Calculated properties

[DFT (r2SCAN)] CdZnSeS (R3m): electronic dielectric permittivity ε_el (r2SCAN meta-GGA) = 5.98